Computed values

Sc$_{3}$RhSi$_{3}$ in Pnma, wavelength: 555, thickness: 200
functional: GGA-PBEsol
lowest plasma energy ħω_p over all polarisations: 1.62 eV
E$_{p}$,mid/E$_{p}$,max of the three principal plasma energies: 0.95
optical reflectance for 555 nm light: 48 %
negative of the ratio of the real to the imaginary part of the permittivity at 555 nm: 0.00
CIE L*: 74.7
a* value: 1